{"formula": "2L MoSSe (SeMoS–SMoSe, AbA BcB stacking)", "case": "out-of-plane pressure of 4 GPa, stacking labeled bottom to top, anions in uppercase", "xc": "r2SCAN+rVV10", "remark": "not checked against measurements", "Δne transferred from the lower to the upper layer [×10¹² cm⁻²]": 4.41}
{"formula": "(0001)-oriented hexagonal La₂O₃ with a hydroxylated surface carrying 10.0 OH sites per nm²", "case": "C atom (in C6H17HfN2O; bonded to 3 H and C; one of 2 alike) of the adsorbed product of the step O-Hf(NEtMe)3* + H2O → O-Hf(NEtMe)2(OH)* + HNEtMe (earlier: Hf(NEtMe)4 binds at O-H and loses NEtMe as HNEtMe), θ = 0.83 nm⁻²", "xc": "r2SCAN on r2SCAN+rVV10 geometries", "remark": "one of several forms of this termination; the surface is metastable, as it has a lower form; the product may have lower forms", "initial-state Bader charge of C (no core hole) [e]": 0.02, "spread of the C 1s initial-state shifts across like atoms (highest minus lowest) [eV]": 0.28}
{"formula": "amorphous phase of In-Ga-Zn-O with 2:1:3 cation stoichiometry", "case": "O atom (bonded to 2 In and 2 Zn; 3.87 Å from the defect) at interstitial H (charge -1; as H on metal; nearest metals In at 1.9 Å, In at 2.5 Å, In at 2.5 Å, Zn at 2.5 Å and Ga at 2.7 Å)", "xc": "LAK on r2SCAN geometries", "remark": "such values missed their lab check; a learned potential made the glass; usually not the lowest form at this charge", "oxygen-17 quadrupolar coupling C_Q [MHz]": -2.93}
{"formula": "one additional N atom incorporated in an amorphous W₆₄B₂₀N₁₆ matrix", "case": "single-cell value without ZPE, topmost saddle of the optimal percolation path, neighbors W (1.98 Å), W (2.00 Å), W (2.12 Å)", "xc": "RPBE on rescaled r2SCAN geometries", "remark": "not checked against measurements; a cell of the glass isn't fully settled; the settled glass's own saddles weren't calculated, which makes the barrier unsure; exchange with the host's own atoms wasn't searched, and may be easier; for H in metallic glasses such barriers are mostly above the measured ones; a learned potential made the glass", "permeation activation energy (per atom, referenced to gas-phase N₂) [eV]": 1.49}
{"formula": "ordered GeSe₀.₂₅S₀.₇₅", "sg": "P1̄", "case": "Ga at the Ge position, ordered alloy, Wyckoff position 2i, coordinated by 3 S at an average distance of 2.44 Å", "xc": "r2SCAN+rVV10", "nearest-neighbor Ga-S distance (charge state +1) [angstrom]": 2.31, "magnitude of the Ga displacement from its lattice site for defect charge +1 [angstrom]": 0.27}
{"formula": "Si at the Σ9 (114)[1-10] symmetric tilt grain boundary in fcc Cu", "case": "one solute atom per 1.08 nm²", "xc": "RPBE", "remark": "only its sign in r2SCAN was checked against measurements", "change in Griffith work of interfacial separation per solute atom (Rice-Wang, negative if embrittling), solute kept at the site where cleavage finds it [eV]": -0.07}
{"formula": "(110) face of In₀.₅Ga₀.₅As with no preadsorbed species", "case": "etch step Cl2(g) → Cl (on 1 As) + Cl (on 1 Ga) (Cl2 breaking its Cl-Cl bond), 1.46 nm² supercell", "xc": "HSE06-D3(BJ)//r2SCAN+rVV10", "remark": "not checked against measurements; the alloy is an ordered stand-in", "Ea from the start of the path [eV]": 0.08, "TS energy relative to isolated reactants [eV]": -0.44, "reverse activation energy [eV]": 2.45}
{"formula": "F-43m InSb host with selenium incorporated at 1.56% of the antimony lattice positions (2.3×10²⁰ cm⁻³)", "case": "ordered neutral dopants, r2SCAN+rVV10 lattice parameters of the pristine host, spin-orbit coupling neglected", "xc": "LAK on r2SCAN geometries", "remark": "not checked against measurements", "shift of the lowest split CBM level upon doping [eV]": -0.107, "spectral weight of the lowest level formed by splitting of the conduction band edge Ec [%]": 90, "conduction band edge shift ΔEc on doping (second-lowest split level) [eV]": 0.429, "spectral weight of the second-lowest level of the split conduction band edge [%]": 8}
{"formula": "Si0.5Ge0.5(100)-(2×1), with one Cl on each dimer atom", "case": "C atom (in C2H5Zn; bonded to 3 H and C) of reacted ZnEt2 (split into C2H5ClZn (with Cl from the slab, on Cl) and C2H5 (on Ge)), coverage 0.82 per nm²", "xc": "HSE06 ΔSCF on r2SCAN+rVV10 geometries", "remark": "not checked against measurements; one random arrangement of the alloy; other products may be lower", "core-level C 1s binding-energy shift relative to C bonded to 3 H and C in gaseous ZnEt2 [eV]": -0.45}
{"formula": "NiSi₂", "sg": "Fm3̄m", "case": "Pd at the Ni position", "xc": "optB86b-vdW on r2SCAN geometries", "remark": "not checked against measurements", "heat of solution of palladium (references: bulk Pd and bulk Ni) [eV]": 0.71}
{"formula": "bare (001) surface of C54-TiSi₂", "case": "Cl atom (bonded to Ti of the surface; one of 3 alike) of reacted GaCl3 (split into Ga (on Si) and 3 × Cl (on Ti)), θ = 0.64 nm⁻²", "xc": "r2SCAN ΔSCF on r2SCAN+rVV10 geometries", "remark": "its lab check passed, but had no case like this; the thin slab distorts; the surface is metastable, as it has a lower form; other products may be lower", "binding energy of the Cl 2p3/2 photoemission line (zero at the Fermi level, calibrated using one measured line) [eV]": 198.31}
{"formula": "Pt atom adsorbed on the surface of a freestanding 1T-ZrS₂ monolayer", "xc": "r2SCAN+rVV10 + SOC", "remark": "at one charge the adatom has sunk in, nearly as a split interstitial; such values missed their lab check", "(+2/0) defect level above the top of the valence band [eV]": 0.05, "(+2/0) defect level below the bottom of the conduction band [eV]": 1.44, "vacuum-referenced (+2/0) charge transition level [eV]": -6.71}
{"formula": "amorphous-phase In₂O₃", "case": "reaction In-O + HCl → In-Cl + H-O of one molecule with one In-O bond, one reaction site selected for a low transition state, bond length 2.21 Å, 5 O on the attacked In, 4 In on the leaving O, angles to that bond at O of 91°, 97° and 155°", "xc": "PBE0-D3(BJ) on r2SCAN+rVV10 geometries", "remark": "the same calculation in r2SCAN+rVV10 missed its lab check on reaction energies; a learned potential made the glass; other bonds change too; the search is unsure in glasses with a metal; the molecule falls apart with no barrier; includes a lasting rearrangement of the glass", "ΔEr with respect to the isolated gas molecule and the empty glass host (exothermic if < 0) [eV]": -0.36}
{"formula": "isolated Ta adatom on Mo(110) under 1.5% biaxial tensile strain", "xc": "r2SCAN+rVV10", "shortest distance to an Mo atom at the most stable adsorption site [angstrom]": 2.48, "height h at the preferred adsorption site, above the top atom of the clean surface [angstrom]": 1.85, "Bader charge at the lowest-energy site [e]": 0.23, "absolute Hirshfeld spin moment of the adatom at its most stable site [μB]": 0.00}
{"formula": "α-cristobalite SiO2(101) with 4.9 single silanols per nm²", "case": "O atom (in HORu; bonded to H and Ru; accepting an H bond from O) of the adsorbed product of the step O-Ru(C5H5)* + H2O + H2O → O-Ru(OH)* + CpH + H2O (earlier: RuCp2 binds at O-H and loses Cp as CpH), coverage 0.61 per nm²", "xc": "HSE06 ΔSCF on r2SCAN+rVV10 geometries", "remark": "its lab check passed, but had no case like this; the product may have lower forms", "O 1s core-level binding energy (CLBE, from the surface's pre-adsorption vacuum level, aligned to one measured peak) [eV]": 536.95, "ΔEB(O 1s) relative to the substrate line [eV]": -1.01}
{"formula": "a-Ga-Zn-O (cation ratio Ga:Zn = 5:1)", "case": "15 O atoms (those within 4 Å of the defect) at an O vacancy (charge +2; the missing O was bonded to 3 Ga; nearest metals Ga at 1.8 Å, Ga at 2.4 Å, Ga at 2.6 Å, Ga at 2.9 Å and Ga at 3.3 Å)", "xc": "r2SCAN", "remark": "not checked against measurements; a learned potential made the glass; includes a lasting rearrangement of the glass; without the cell's charged background, about 0.2 eV higher per unit of positive charge", "initial-state ⟨EB(defect) − EB(no defect)⟩ for the O 1s level of the same atoms [eV]": 0.11}